r2SCAN+rVV10 predicts that a substrate-free TiO2 film (tetragonal rutile, P42/mnm) with (110) orientation and 4 layers of cations (2×1 supercell, 5 H2O adsorbed on each surface per 38 Å² cell) (remark: the same calculation in HSE06 missed its lab check; some molecules are loosely bound and turn easily; sensitive to the arrangement of H; the k-mesh can miss a band edge) has an ionisation energy (from the bulk band edge, mean of both faces) of 6.64 eV.

harmonic transition-state theory on RPBE//rev-vdW-DF2 predicts that the elementary step CHCHCH* → C2H2* + CH* on NiAl(110) with mixed Al/Ni termination has a log10 of the forward rate constant in s⁻¹ (200 °C) of 3.8, a log10 of the forward rate constant in s⁻¹ (300 °C) of 5.4, a log10 of the forward rate constant in s⁻¹ (400 °C) of 6.5 and a log10 of the backward rate constant in s⁻¹ (300 °C, per site at unit coverages) of 4.9.

HISS predicts that N on O's site in amorphous In-Zn oxide (In:Zn = 5:1) (at an O site originally bonded to In at 2.08 Å, In at 2.13 Å, In at 2.17 Å, In at 2.27 Å) (remark: a learned potential made the glass; not checked against measurements, and a related check on crystals missed; a single hole may be bound too weakly; one site in one model) has an effective correlation energy U of -0.26 eV.

CCSD(T)//PBE0-D3(BJ) predicts that the gas-phase reaction [AlH2(NH2)]2 → 2 AlH2(NH2) (remark: not checked against measurements) has a dissociation enthalpy at 298 K of 235.9 kJ/mol.

rev-vdW-DF2//r2SCAN+rVV10 predicts that (cyclopentadienyl)tris(dimethylamido)hafnium adsorbed on a full inhibitor layer of aniline (bound by aniline → C6H6N* + ½ H2; 1.9 per nm²) on bare Ru(0001) (1.57 nm² cell) (remark: not checked against measurements) has a molecular adsorption energy (negative if bound) of -0.94 eV.

TASK gives interstitial H near the interface of SiO2 on Si(001) (7.1 Å into the Si from interface 1, bonded to 2 Si at charge +1, bonded to 1 Si at charge -1) (remark: one site in one model; shallow levels aren't counted; its depth differs with its charge) a stable charge with the Fermi level at the VBM of Si of 1 e and a stable charge with the Fermi level at the CBM of Si of -1 e.

optB88-vdW//r2SCAN+rVV10 gives an inhibitor layer of (dimethylamino)trimethylsilane (bound by SiMe3(NMe2) → SiC5H14N* + H*) on CoSi2(111) terminating in a Si-Co-Si sandwich layer, without adsorbates (surface cell area 1.10 nm²) (remark: r2SCAN+rVV10 missed its lab check on layers' densities and losses) a reaction energy per added molecule (from 0 to 0.9 per nm²) of -0.94 eV, a reaction energy per added molecule (from 0.9 to 1.8 per nm²) of -0.86 eV, a reaction energy per added molecule (from 1.8 to 2.7 per nm²) of -0.66 eV and a reaction energy per added molecule (from 2.7 to 3.6 per nm²) of 0.76 eV.

DFT-r2SCAN gives an O atom (bonded to 2 In and 1 Ga; 3.21 Å from the defect) at an O vacancy holding one H (charge +1; as H on metal; the missing O was bonded to 3 In and 1 Zn; nearest metals Zn at 2.0 Å, In at 2.2 Å, In at 2.5 Å, In at 2.5 Å and In at 3.6 Å) in amorphous In-Ga-Zn-O (In:Ga:Zn = 3:1:2) (remark: such values missed their lab check; a learned potential made the glass) a quadrupole coupling C_Q of ¹⁷O of 5.31 MHz and a field-gradient asymmetry η of 0.41.

HSE06 on r2SCAN geometries predicts that interstitially incorporated Cu in amorphous MgAl2O4 (charge state -1, E_F at midgap, averaged over the lowest-energy site of each cell) (remark: not checked against measurements; a learned potential made the glass) has a solution energy (against a free Cu atom) of 1.24 eV.

LAK on r2SCAN geometries predicts that a Ga atom (bonded to 4 O at 1.81 to 1.85 Å) in amorphous oxide of Ga and Zn in the atomic ratio 1:1 (pristine, quenched model 1) (remark: such values missed their lab check; a learned potential made the glass) has a quadrupole coupling C_Q of ⁷¹Ga of -3.4 MHz.

HSE06 + one-dimensional multiphonon theory predicts that a Ru-for-Al substitution in sapphire (alumina) (spin-polarized, total moment 3 μB at charge state +2 and 2 μB at charge state +1) (remark: depends on where the coupling is taken; such values missed their lab check badly, and real capture can be far faster) has a direct multiphonon capture cross-section at 300 K (hole capture at charge +1) of 5.7e-20 cm², a direct multiphonon capture cross-section at 150 K (hole capture at charge +1) of 7.4e-21 cm², a direct multiphonon capture cross-section at 450 K (hole capture at charge +1) of 1.5e-19 cm², a direct multiphonon capture coefficient at 300 K (hole capture at charge +1) of 4.5e-13 cm³/s and an activation energy of the capture cross-section near 300 K (hole capture at charge +1) of 0.07 eV.

DD-PBE0 on HSE06 geometries predicts that the Si-N pair (Si(Hf)–N(O)) in monoclinic hafnium oxide (charge 0, spin 1/2, on the O site with 4 Hf at a mean 2.20 Å, about C1 symmetry, nucleus: N with 1 Si at 1.77 Å and 3 Hf at 2.38 to 2.78 Å, part of the defect and with the most spin) (remark: this charge is never the stable one) has an isotropic ¹⁴N hyperfine coupling a of 24.5 MHz, an axial ¹⁴N hyperfine coupling b (A∥ = a + 2b) of 35.3 MHz, a quadrupole coupling eQVzz/h of ¹⁴N of 4.78 MHz and a net spin on the atom (in its Voronoi cell) of 0.766 electrons.

HSE06 ΔSCF on r2SCAN geometries predicts that the vacancy-F pair (V(Ge)–F(O)) in rutile germanium dioxide (P42/mnm) (charge -3, atom: F with 2 Ge at 1.90 to 1.91 Å, part of the defect) (remark: such values missed their lab check, which had only other elements) has a core-level F 1s binding-energy shift (relative to F on O's site at charge +1) of -2.22 eV.

ωB97M-V//PBE0-D3(BJ) predicts that the gas-phase reaction Hf(nPr)4 → HfH(nPr)3 + propene (remark: not checked against measurements) has a reaction enthalpy at 298 K of 117.7 kJ/mol, a Gibbs energy of reaction at 298 K and 1 bar of 65 kJ/mol, a Gibbs energy of reaction at 500 K and 1 bar of 26 kJ/mol and a Gibbs energy of reaction at 700 K and 1 bar of -13 kJ/mol.

ωB97M-V/SMD//B3LYP-D4 gives the aqueous cleavage of the Si-O bond of Si(CH=CH2)(OH)2-OSiH3 (a cluster model of a low-k film or a silane's monolayer) by water (neat H₂O, associative path, 3 added explicit H₂O) (remark: this method missed its lab check) a gas-phase electronic part of the Gibbs energy barrier at 25 °C of 21.5 kJ/mol, a continuum solvation part of the Gibbs energy barrier at 25 °C of 9.7 kJ/mol, a zero-point part of the Gibbs energy barrier at 25 °C of 15.4 kJ/mol, a thermal enthalpy part of the Gibbs energy barrier at 25 °C of -6.6 kJ/mol and an entropic (-TΔS) part of the Gibbs energy barrier at 25 °C of 59.2 kJ/mol.

HSE06 on r2SCAN geometries gives an O atom (bonded to 3 Ga; to 1 In and 2 Ga without the defect; 4.00 Å from the defect) at an O vacancy holding one H (charge +1; as H on metal; the missing O was bonded to 3 In and 1 Ga; nearest metals In at 1.9 Å, In at 2.5 Å, In at 2.6 Å, Ga at 2.7 Å and Zn at 3.0 Å) in amorphous In-Ga-Zn-O (In:Ga:Zn = 1:2:1) (remark: such values missed their lab check; a learned potential made the glass; includes a lasting rearrangement of the glass) a quadrupole coupling C_Q of ¹⁷O of 5.23 MHz.

rev-vdW-DF2 predicts that the elementary step NH3* + I* → NH2* + HI* on hexagonal MoSi2(10-11) with Si termination (remark: this method missed its lab check; the surface itself rearranges) has an activation barrier from the separately adsorbed reactants of 1.55 eV.

B3LYP-D4/C-PCM predicts that acid-mediated (H3O⁺) hydrolytic scission of the Si–O bond in aqueous Si(OH)3-OSn(OH)3 (a molecular model of tin silicate) (with 3 extra explicit water molecules and 1 M etchant, via an associative route) (remark: this method missed its lab check; the metal has fewer neighbors than in many solids, so may react far more easily than its film; the metal may hold too few waters; forms with a further bridge, which can be much lower, were left out) has a Gibbs energy rise at 25 °C (between the two points that set ωB97M-V's barrier) of 80.3 kJ/mol.

PBE0-D3(BJ) predicts that gaseous P(NEt2)3 has a shortest P-N distance (centre to ligand) of 1.701 Å, a longest P-N distance (centre to ligand) of 1.735 Å, an intrinsic atomic orbital charge on the central P of 0.90 e and a Bader charge on the central P of 2.10 e.

DD-PBE0 predicts that the O-site N dopant in amorphous InGaZnO (In/Ga/Zn = 2/2/1) (per-site values, averaged) (remark: a learned potential made the glass; not checked against measurements, and a related check on crystals missed; a single hole may be bound too weakly) has an effective correlation energy U of 0.25 eV.

B2GP-PLYP-D3(BJ)//ωB97X-D3(BJ) predicts that the gas-phase dissociative ionization e⁻ + TiF(NMe2) → Ti(NMe2)⁺ + F + 2 e⁻ (remark: not checked against measurements; an electronic state is unsure) has a thermochemical threshold energy at 0 K of 12.45 eV.

RPBE//r2SCAN+rVV10 gives the reaction Hf(TMEDA)* + 4 F* → Hf vacancy + HfF4(TMEDA)(g) (TMEDA = tetramethylethylenediamine) at a top Hf atom (originally bonded to 6 F) on amorphous HfF4 (1.39 nm² supercell) (remark: not checked against measurements; one site of one small amorphous model) a desorption energy of the etch product of -0.20 eV.

rev-vdW-DF2 on r2SCAN+rVV10 geometries predicts that one H2 molecule in a-SiO2 (diffusion bottleneck of a single cell, in an Si6O6 ring, centered 2.3 Å from the closest atom of the guest-free glass, closest contact d(H–O) = 2.42 Å) (remark: not checked against measurements; a learned potential made the glass) has a barrier to permeation (highest point of the easiest path through the glass, relative to the free gas) of 0.31 eV and a barrier to diffusion (highest point of the easiest path through the glass, relative to the lowest site) of 0.45 eV.

ωB97M-V//ωB97X-D3(BJ) predicts that gaseous ZrCl3(NSi2H6) (name: trichloro(disilylamido)zirconium) has a N 2p share of the orbital emptied by vertical ionization of 60 %, a H 1s share of the orbital emptied by vertical ionization of 24 %, a Cl 3p share of the orbital emptied by vertical ionization of 8 %, a Zr 4d share of the orbital emptied by vertical ionization of 4 % and a root-mean-square radius of the orbital emptied by vertical ionization of 2.0 Å.

ωB97M-V/SMD//B3LYP-D4 with no outer waters predicts that the reaction [HfF(OH)(H2O)5]²⁺ + HF ⇌ [HfF2(H2O)6]²⁺ in aqueous solution (remark: not checked against measurements, and ωB97M-V/SMD's mean absolute error on binding constants is 8.1 log units) has a log10 of the equilibrium constant at 25 °C of 8.8 and a standard Gibbs energy of reaction at 25 °C of -50.1 kJ/mol.

r2SCAN + T-matrix and Boltzmann transport predicts that a Zr-for-Si substitution in beta-silicon nitride (P63/m) (charge state 0, orientational average) (remark: this method missed its lab check; may not be converged in the phonon mesh; this method makes the pure crystal's conductivity far too high) has a lattice thermal conductivity at 300 K (1e17 defects/cm³) of 204 W/(m K), a lattice thermal conductivity at 300 K (1e18 defects/cm³) of 194 W/(m K), a lattice thermal conductivity at 300 K (1e19 defects/cm³) of 147 W/(m K) and a lattice thermal conductivity at 300 K (1e20 defects/cm³) of 67.9 W/(m K).

LAK on r2SCAN geometries gives the 99 O atoms in amorphous In-Ga-Zn oxide (In:Ga:Zn = 2:1:1) (defect-free, quenched sample 7) (remark: such values missed their lab check; a learned potential made the glass) a mean size of the quadrupole coupling C_Q of ¹⁷O (over all) of 3.52 MHz, a mean size of the quadrupole coupling C_Q of ¹⁷O (over the 54 bonded to 3 metals) of 4.40 MHz and a mean size of the quadrupole coupling C_Q of ¹⁷O (over the 45 bonded to 4 metals) of 2.47 MHz.

harmonic transition-state theory on rev-vdW-DF2 predicts that the reaction CH3C(CH2)(CH3)N* → CH3C(CH2)CH3* + N* on Mo(111) (remark: this method missed its lab check on barriers) has a log10 of the forward rate constant in s⁻¹ (200 °C) of 9.0, a log10 of the forward rate constant in s⁻¹ (300 °C) of 9.8, a log10 of the forward rate constant in s⁻¹ (400 °C) of 10.3 and a log10 of the backward rate constant in s⁻¹ (300 °C, per site at unit coverages) of 3.6.

DFT-PBEsol gives indium cluster (n = 4) on a monolayer WSe2 support (lowest-energy geometry found, no chemical reaction with the support) (remark: the same calculation in r2SCAN+rVV10 missed its lab check) a binding energy per atom against isolated adatoms (positive if bound) of 0.77 eV, an energy to detach one atom as an isolated adatom of 1.59 eV, a binding energy per atom against free atoms (positive if bound) of 1.74 eV and an energy to split into adsorbed clusters of 2 and 2 atoms of 1.95 eV.

scalar-relativistic r2SCAN predicts that an isolated pair of neutral Pd and Ir atoms (lowest electronic state found, spin-unrestricted) has a net number of unpaired spins (0.4 Å apart) of 5, a net number of unpaired spins (0.45 Å apart) of 3, a net number of unpaired spins (0.5 Å apart) of 1, a net number of unpaired spins (0.6 Å apart) of 3, a net number of unpaired spins (0.7 Å apart) of 3 and a net number of unpaired spins (0.8 Å apart) of 3.

r2SCAN+rVV10 predicts that a freestanding Hf0.5Zr0.5O2 membrane with (-111) faces and 5 cation layers, derived from the monoclinic P21/c polymorph (alternating Hf and Zr planes, 4 O replaced by NH per 44 Å² cell on each surface) (remark: not checked against measurements; sensitive to the arrangement of H) has a spacing between cation layers 1 and 2 (counted from the face with the higher vacuum level) of 3.129 Å, a spacing between cation layers 2 and 3 (counted from the face with the higher vacuum level) of 3.163 Å, a spacing between cation layers 3 and 4 (counted from the face with the higher vacuum level) of 3.156 Å and a spacing between cation layers 4 and 5 (counted from the face with the higher vacuum level) of 3.125 Å.

ωB97M-V/SMD//B3LYP-D4 predicts that Zr–O bond cleavage in Zr(OH)3-OZr(OH)3 (a cluster model of ZrO2) by HCl in aqueous solution (3 more waters included explicitly, 1 mol dm⁻³ etchant with its components already associated, metal first takes up the new ligand) (remark: this method missed its lab check; the change with temperature is unreliable; the metal has fewer neighbors than in many solids, so may react far more easily than its film; the metal may hold too few waters; ωB97M-V's barriers on metals are below measured ones; forms with a further bridge, which can be much lower, were left out) has a Gibbs energy barrier at 80 °C (largest rise from the reactants or any minimum reached first) of 51.2 kJ/mol and a log10 of the Eyring rate per bond in s⁻¹ (80 °C, 1 mol/L of preassociated etchant) of 5.3.